With harmonic transition-state theory on rev-vdW-DF2, we obtain for the reaction SiICH3* → SiCH3* + I* on Si-terminated TiSi(210) (axes b < c < a) (remark: this method missed its lab check on barriers) a log10(kf/s⁻¹) at 200 °C of 10.9, a log10(kf/s⁻¹) at 300 °C of 11.2, a log10(kf/s⁻¹) at 400 °C of 11.4 and a common logarithm of the rate constant of the back reaction in s⁻¹ per site, at 300 °C and unit coverages of 12.5. Calculations on the reaction NH3(g) → NH2* + H* (dissociative adsorption) at the two atoms of one dimer (bare Ge and bare Ge) on bare silicon (001) wafer surface, 2×1 reconstructed (2.36 nm² supercell) with r2SCAN+rVV10 yield a d(N-Ge) of the new bond, product of 1.85 Å and a d(H-Ge) of the new bond, product of 1.53 Å.